Computed values

formula	symmetry	case	theory	remark	V/N [Å^3/atom]
tetragonal AgAl₃As₂Te₂	No. 115	-1.6% equibiaxial strain in (100)	PET-OMAD-S (machine-learned potential)	-	25.8
monoclinic MgBePN₃	No. 8	-	GGA-PBEsol	-	9.5
BeSnPAs	Cc	-	HSE	-	20.9
MgSbAs	I212121	-	rMS-RPBEl	-	27.9
tetragonal CuTi₂As₃	No. 115	-	HSE	-	15.9
trigonal Al₂B	No. 164	-	HSE06+D3(BJ)	-	13.5
rhombohedral K₂LiP	No. 160	-	r²SCAN	doubtful: two programs disagree under PBEsol	28.0
tetragonal SrMg₂Bi₂	No. 139	+2% equibiaxial strain in (001)	GGA-PBEsol	-	31.1
InGaY2N4	R3m	-	DFT-LDA	-	15.2
cubic TaIrCo₄	No. 216	-	TM	-	12.1
Na2HgTe2	I4/mmm	-	MACE-MPA-0 (machine-learned potential)	-	37.2
tetragonal WMo₈	No. 139	-	r²SCAN	-	15.7